Task: estimate the HSE result for trigonal In4Sb2S9 (space group P-3c1).
Answer: theoretical energy band gap 1.46 eV